Computed values

Formula; Symmetry; System; Method; Remark; Result
monoclinic ZrO2; P21/c; Ge on Zr's site, charge +1, spin 1/2, about C1 symmetry, nucleus: O with 1 Ge at 1.92 Å and 3 Zr at 2.26 to 2.79 Å, 2.47 Å from the atom with the most spin; hybrid DFT (HSE06); -; "¹⁷O A_iso -16.4 MHz; A_dip(¹⁷O) (A∥ = A_iso + 2A_dip) -16.9 MHz; ¹⁷O quadrupole coupling constant -4.61 MHz; quadrupole asymmetry parameter 0.62; spin-up minus spin-down electron count in the atom's Voronoi cell 0.098 electrons; PAW-sphere s spin population of the atom 0.003 electrons"
monoclinic Hf1 O4 Zr1; No. 7; lanthanum substitutional on zirconium (La_Zr), polar orthorhombic phase, Hf and Zr in alternate (001) planes, charge 0, spin 1/2, about C1 symmetry, nucleus: O with 2 Zr at 2.03 to 2.18 Å and 1 Hf at 2.13 Å, 4.56 Å from the atom with the most spin; PBEsol on HSE06 geometries; a lower, rearranged state exists; "¹⁷O A_iso -1.80 MHz; A_dip(¹⁷O) (A∥ = A_iso + 2A_dip) -4.99 MHz; ¹⁷O quadrupole coupling constant 1.01 MHz; spin-up minus spin-down electron count in the atom's Voronoi cell 0.031 electrons"
monoclinic Ga1 In1 O4 Zn1; No. 10; cobalt substitutional on gallium (Co_Ga), Ga and Zn ordered in rows, charge 0, spin 2, about Cs symmetry, nucleus: O with 1 Co at 1.87 Å, 1 Ga at 1.89 Å and 1 Zn at 2.01 Å, 1.87 Å from the atom with the most spin, mean of 2 alike; DD-PBE0 on HSE06 geometries; -; "¹⁷O A_iso -16.6 MHz; A_dip(¹⁷O) (A∥ = A_iso + 2A_dip) -3.33 MHz; ¹⁷O quadrupole coupling constant 4.58 MHz; spin-up minus spin-down electron count in the atom's Voronoi cell 0.190 electrons"
tetragonal SrTiO₃; No. 140; oxygen–strontium divacancy (Vac_O–Vac_Sr), charge +1, spin 1/2, on the O site with 4 Sr and 2 Ti at a mean 2.49 Å, about C1 symmetry, nucleus: O with 2 Ti at 1.95 to 1.98 Å and 2 Sr at 2.60 to 2.67 Å, 2.89 Å from the atom with the most spin, mean of 2 alike; r2SCAN on HSE06 geometries; "this charge is never the stable one; some of the distortion may be the host's own; in a test radical the isotropic part was over 25% off the all-electron value"; "¹⁷O A_iso -6.68 MHz; A_dip(¹⁷O) (A∥ = A_iso + 2A_dip) -5.57 MHz"
monoclinic HfO2; P21/c; F on O's site next to a vacancy of O, charge -2, spin 1/2, on the O site with 4 Hf at a mean 2.20 Å and the O site with 3 Hf at a mean 2.08 Å, about C1 symmetry, nucleus: O with 4 Hf at 2.10 to 2.26 Å, 2.2 Å from the atom with the most spin; DD-PBE0 on HSE06 geometries; -; "¹⁷O A_iso -3.11 MHz; A_dip(¹⁷O) (A∥ = A_iso + 2A_dip) -2.61 MHz; ¹⁷O quadrupole coupling constant -0.94 MHz; spin-up minus spin-down electron count in the atom's Voronoi cell 0.046 electrons"
beta-Ga2O3; C2/m; C on O's site, charge +3, spin 1/2, on the O site with 3 Ga at a mean 1.91 Å, about C1 symmetry, nucleus: O with 1 C at 1.37 Å and 2 Ga at 1.94 to 2.20 Å, 1.37 Å from the atom with the most spin; DD-PBE0 on HSE06 geometries; this charge is never the stable one; "¹⁷O A_iso -8.54 MHz; A_dip(¹⁷O) (A∥ = A_iso + 2A_dip) -15.0 MHz; ¹⁷O quadrupole coupling constant -6.83 MHz; spin-up minus spin-down electron count in the atom's Voronoi cell 0.081 electrons"
HfSiO4; I41/amd; F on O's site, charge 0, spin 1/2, about Cs symmetry, nucleus: O with 1 Si at 1.64 Å and 2 Hf at 2.10 to 2.29 Å, 2.85 Å from the atom with the most spin, mean of 2 alike; PBEsol on HSE06 geometries; this charge is never the stable one; "¹⁷O A_iso -44.0 MHz; A_dip(¹⁷O) (A∥ = A_iso + 2A_dip) -9.87 MHz; spin-up minus spin-down electron count in the atom's Voronoi cell 0.076 electrons"
alpha-quartz SiO₂; No. 154; boron-boron pair (B_Si–B_Si), charge -1, spin 1/2, about C1 symmetry, nucleus: O with 1 B at 1.43 Å and 1 Si at 1.59 Å, 2.4 Å from the atom with the most spin; PBEsol on HSE06 geometries; -; "¹⁷O A_iso -2.29 MHz; A_dip(¹⁷O) (A∥ = A_iso + 2A_dip) -10.1 MHz; ¹⁷O quadrupole coupling constant -5.84 MHz; spin-up minus spin-down electron count in the atom's Voronoi cell 0.060 electrons"
bixbyite In₂O₃; -; indium vacancy defect (Vac_In), charge +1, spin 1, on the In site with 6 O at a mean 2.19 Å, about C1 symmetry, nucleus: O with 3 In at 2.17 to 2.29 Å, with the most spin; PBEsol on HSE06 geometries; "a lower, rearranged state exists; the state is in doubt"; "¹⁷O A_iso -9.92 MHz; A_dip(¹⁷O) (A∥ = A_iso + 2A_dip) -38.7 MHz; ¹⁷O quadrupole coupling constant -6.49 MHz; spin-up minus spin-down electron count in the atom's Voronoi cell 0.548 electrons"
α-Al2O3; R-3c; Fe on Al's site, charge -1, spin 2, about C1 symmetry, nucleus: O with 3 Al at 1.80 to 1.92 Å and 1 Fe at 2.00 Å, 2.0 Å from the atom with the most spin; DD-PBE0 on HSE06 geometries; -; "¹⁷O A_iso -9.17 MHz; A_dip(¹⁷O) (A∥ = A_iso + 2A_dip) -1.94 MHz; ¹⁷O quadrupole coupling constant 1.98 MHz; spin-up minus spin-down electron count in the atom's Voronoi cell 0.045 electrons"
O1 Zn1; -; arsenic substitutional on oxygen (As_O), charge +1, spin 1, about C1 symmetry, nucleus: O with 4 Zn at 1.94 to 2.00 Å, 3.2 Å from the atom with the most spin; hybrid DFT (HSE06); -; "¹⁷O A_iso -13.6 MHz; A_dip(¹⁷O) (A∥ = A_iso + 2A_dip) -5.90 MHz; ¹⁷O quadrupole coupling constant -1.17 MHz; quadrupole asymmetry parameter 0.21; spin-up minus spin-down electron count in the atom's Voronoi cell 0.074 electrons; PAW-sphere s spin population of the atom 0.004 electrons"
4H-SiC; P63mc; B on Si's site next to interstitial O, 4H polytype, charge 0, spin 1/2, on the hexagonal site of Si, about C1 symmetry, nucleus: O with 1 B at 1.38 Å and 1 C at 1.44 Å, part of the defect, 2.29 Å from the atom with the most spin; PBEsol on HSE06 geometries; -; "¹⁷O A_iso -132 MHz; A_dip(¹⁷O) (A∥ = A_iso + 2A_dip) -10.5 MHz; ¹⁷O quadrupole coupling constant -9.33 MHz; spin-up minus spin-down electron count in the atom's Voronoi cell 0.079 electrons"
hexagonal La₂O₃; No. 164; oxygen vacancy defect (Vac_O), charge -2, spin 1, on the O site with 4 La at a mean 2.39 Å, about C3v symmetry, nucleus: O with 4 La at 2.35 to 2.48 Å, 7.78 Å from the atom with the most spin; PBEsol on HSE06 geometries; -; "¹⁷O A_iso 2.05 MHz; A_dip(¹⁷O) (A∥ = A_iso + 2A_dip) 0.12 MHz; ¹⁷O quadrupole coupling constant -0.61 MHz; spin-up minus spin-down electron count in the atom's Voronoi cell -0.001 electrons"
rutile SnO2; P42/mnm; vacancy of Sn, charge -3, spin 1/2, about C1 symmetry, nucleus: O with 2 Sn at 2.06 to 2.10 Å, with the most spin; hybrid DFT (HSE06); -; "¹⁷O A_iso -50.9 MHz; A_dip(¹⁷O) (A∥ = A_iso + 2A_dip) -133 MHz; ¹⁷O quadrupole coupling constant -14.1 MHz; quadrupole asymmetry parameter 0.70; spin-up minus spin-down electron count in the atom's Voronoi cell 0.910 electrons; PAW-sphere s spin population of the atom 0.013 electrons"
sinoite (Si₂N₂O); -; titanium substitutional on silicon (Ti_Si), charge -2, spin 1, about C1 symmetry, nucleus: O with 1 Si at 1.57 Å and 1 Ti at 1.91 Å, 1.91 Å from the atom with the most spin; PBEsol on HSE06 geometries; "this charge is never the stable one; the ground state is unsure"; "¹⁷O A_iso 4.81 MHz; A_dip(¹⁷O) (A∥ = A_iso + 2A_dip) 0.57 MHz; ¹⁷O quadrupole coupling constant -2.12 MHz; spin-up minus spin-down electron count in the atom's Voronoi cell 0.032 electrons"
rutile TiO₂; -; iron substitutional on titanium (Fe_Ti), charge 0, spin 2, about D2h symmetry, nucleus: O with 3 Ti at 1.95 to 1.96 Å, 4.54 Å from the atom with the most spin, mean of 2 alike; DD-PBE0 on HSE06 geometries; -; "¹⁷O A_iso -0.45 MHz; A_dip(¹⁷O) (A∥ = A_iso + 2A_dip) -0.23 MHz; ¹⁷O quadrupole coupling constant 1.34 MHz; spin-up minus spin-down electron count in the atom's Voronoi cell 0.004 electrons"